When In₃Ag₅O₄ [C2/m] (3 GPa) is calculated with DFT (PBEsol), the lattice parameter a is 10.17 angstrom, the unit cell dimension b is 6.186 angstrom, the length of lattice vector c is 7.548 angstrom, the ρ is 7.443 g/cc, the average nearest-neighbor distance is 2.256 angstrom and the smallest first-neighbour distance of oxygen is 2.074 angstrom.